Within LDA, neutral antisite Mo on the Se sublattice in a sheet of MoSeTe (36 atoms per supercell, pure elements as reference) (remark: doubtful: it includes the strain energy of another functional's geometry) is found to have a defect formation energy of 5.58 eV.

Within r2SCAN, Be10HfZr [P6/mmm] is found to have a bulk modulus B_0 of 132 GPa.

the NaAgO (110) surface [I4/mmm] (13.2 Å thick layer) was studied in PBE+D3, where its calculated band-gap energy equals 1.51 eV.

In3Al2N2As3 [Cm] was studied in PBE, where its cell volume per atom equals 20.4 Å³ per atom.

Within SevenNet-l3i5 (machine-learned potential), the CoV2Se4 (010) surface [C2/m] (6.7 Å thick layer) is found to have a surface energy σ of 0.55 J m-2.

c-boron monophosphide was studied in r2SCAN, where its calculated band-gap energy equals 1.44 eV. In experiments on it, the band gap is 2.0 eV (298 K).

NiCu [Pm-3m] was studied in optB88-vdW, where its mean magnitude of the group velocity on the Fermi surface equals 2.104 10⁵ m/s and its max. atomic spin moment m_s equals 0.153 μ_B.

Within RPBE, a Sn atom occupying a Bi lattice site in Li2NbBiO6 [R-3] (1/4 substitution) (remark: doubtful: it includes the strain energy of another functional's geometry) is found to have a substitution energy of -1.08 eV.

Within PBE+D3(BJ), a sheet of Sb2Se2Te [R3m] (2-layer stack) is found to have an energy of cleavage of 0.48 J m-2.

A Cu atom occupying a Cd lattice site (next to 1 S and 3 Se) in Cd2SSe [P3m1] (1/18 substitution) was studied in PBEsol (remark: doubtful), where its total spin magnetic moment of the cell equals 0.500 μ_B and its max. atomic spin moment m_s equals 0.151 μ_B.

Within r2SCAN, Hf3NiSi4 [Pm] is found to have a theoretical density of 9.086 g/cm³, a mean nearest-neighbour distance of 2.465 Å, a lattice parameter along the a axis of 5.071 Å, a unit-cell edge length b of 3.733 Å, a cell length c of 6.926 Å and an average distance between Hf and its 8 nearest neighbours of 2.770 Å.

Within PBE, the PbCdSSe (11-20) surface [R3m] (8.5 Å thick layer) is found to have an ionization potential of 5.29 eV.